First-principles data

r2SCAN predicts that Mn2Al (I4/mmm) has a max. atomic-sphere spin moment ms of 3.12 Bohr magnetons.

HSE06 gives Tl2AgBr2Cl2 (Pmm2) a theoretical E_gap of 0.9 eV.

r2SCAN predicts that La2AgAu (P21/m) has a Drude plasma energy ħΩ_p of 2.42 eV, a r.m.s. Fermi speed of 3.08 ×10⁵ m/s, a ρ0λ product of 28.4 ×10⁻¹⁶ Ω m², a minimum plasma frequency of 2.21 eV, a max. plasma freq. of 2.62 eV and a ρλ product along the best axis of 24.2 ×10⁻¹⁶ Ω m².

r2SCAN shifted to the HSE06 gap gives RbAg2Hg2F7 (Immm) a n (E ∥ a, λ = 589 nm) of 1.83, an index of refraction along b at a wavelength of 589 nm of 1.77 and an index of refraction along c at a wavelength of 589 nm of 1.75.

r2SCAN+rVV10 gives K4OBrCl (Cmcm) a K 3p orbital occupancy per atom of 6.0, a band center ε_3p − E_VBM of occupied K states of -14.23 eV, an O 2p orbital occupancy per atom of 5.4, a band center ε_2p − E_VBM of occupied O states of -0.56 eV, a Br 4p orbital occupancy per atom of 5.7 and a band center ε_4p − E_VBM of occupied Br states of -4.11 eV.

r2SCAN predicts that Gd(OH)Se (P21/m) has a C44 of 27.1 GPa, a C55 of 27.7 GPa, a C66 of 21.8 GPa, a C15 of 2.1 GPa, a C25 of 4.3 GPa and a C35 of -0.5 GPa.

r2SCAN predicts that Sr2Pb7O16 (R-3) has a mean atoms-in-molecules (AIM) charge on Sr of 1.65 e, a mean atoms-in-molecules (AIM) charge on Pb of 2.15 e and a mean atoms-in-molecules (AIM) charge on O of -1.15 e.

r2SCAN+rVV10 gives C14H18Cl2N2O2Pd (P21/c) a theoretical E_gap of 2.2 eV.

r2SCAN+U gives Y8Cu7MgO20 (P1) an avg. Bader vol. (Y) of 12.5 Å³, an avg. Bader vol. (Cu) of 11.4 Å³, an avg. Bader vol. (Mg) of 5.0 Å³ and an avg. Bader vol. (O) of 14.3 Å³.

r2SCAN predicts that HfRu3Al2 (P4/mmm) has a Drude plasma energy ħΩ_p of 5.67 eV, a r.m.s. Fermi speed of 5.28 ×10⁵ m/s, a ρ0λ product of 9.53 ×10⁻¹⁶ Ω m², a minimum plasma frequency of 5.26 eV, a max. plasma freq. of 5.86 eV and a ρλ product along the best axis of 9.27 ×10⁻¹⁶ Ω m².

r2SCAN gives Zr2In5 (P4/mbm) an ε2^inter(3 eV) of 17 and an ε2^inter(5 eV) of 10.

r2SCAN+U gives MoPO4 (Cmcm) a bulk modulus B0 of 117 GPa.

r2SCAN+rVV10 predicts that NpSnBr5 (P21/m) has a neptunium site moment of 3.72 Bohr magnetons.

r2SCAN gives Pd6CuAg (P4/mmm) an avg. Bader vol. (Pd) of 15.4 Å³, an avg. Bader vol. (Cu) of 11.2 Å³ and an avg. Bader vol. (Ag) of 14.8 Å³.

r2SCAN gives Sc4Ir3Zn (I4/mmm) a Sc 3d projected DOS at the Fermi level (states/eV per Sc atom) of 0.35, an Ir 5d projected DOS at the Fermi level (states/eV per Ir atom) of 0.19 and a Zn 3d projected DOS at the Fermi level (states/eV per Zn atom) of 0.016.

r2SCAN predicts that Au4AlP10 (R3m) has a N(EF) with SOC of 0.22 per eV per atom.

r2SCAN gives Sr6RhAg2 (P21/c) (remark: metallic, and in good metals electrons carry most of the heat) a Pugh's ratio B/G of 2.35, a longitudinal sound velocity of 2.74 km/s, a transverse sound velocity of 1.43 km/s, a mean sound velocity vm of 1.60 km/s, a Debye temperature (ΘD) of 141 K and a κL,min of 0.27 W/mK.

r2SCAN predicts that Cu2GaSbS4 (Pmn21) has an E(VB) − E(VB−1) of 0.00 eV.

r2SCAN shifted to the HSE06 gap gives CaRuF6 (P312) a zero-frequency electronic refractive index of 1.58, an optical dielectric constant of 2.49, a refractive index at 589 nm of 1.60, a long-wavelength refractive-index anisotropy of 0.031, a birefringence Δn at 589 nm of 0.035 and a lowest photon energy with direct absorption coefficient α_dir ≥ 1 μm⁻¹ of 2.59 eV.

r2SCAN+U gives MnV(PO4)2 (P1) a theoretical minimum direct band gap of 0.52 eV.

r2SCAN predicts that Ni5SiSb (P4/mmm) has a Sb 5p orbital occupancy per atom of 3.6 and a band center ε_5p − EF of occupied Sb states of -5.35 eV.

r2SCAN predicts that PaFe2B6 (Immm) has a Pa 6d projected DOS at the Fermi level (states/eV per Pa atom) of 0.39, a Pa 5f projected DOS at the Fermi level (states/eV per Pa atom) of 0.85, a Fe 3d projected DOS at the Fermi level (states/eV per Fe atom) of 0.56 and a B 2p projected DOS at the Fermi level (states/eV per B atom) of 0.077.

HSE06 gives Ba2Te3O8 (C2/c) a theoretical E_gap of 4.9 eV.

r2SCAN gives La2Ni4AgSi3 (P-4m2) a DOS at the Fermi level of 0.67 per eV per atom.